Calculated properties

Ba2AlSbS5 (Pnma) was studied in r²SCAN+rVV10, where its mean Bader atomic volume of barium equals 26.9 Å³, its mean Bader atomic volume of aluminum equals 4.8 Å³, its mean Bader atomic volume of antimony equals 23.0 Å³ and its mean Bader atomic volume of sulfur equals 32.1 Å³.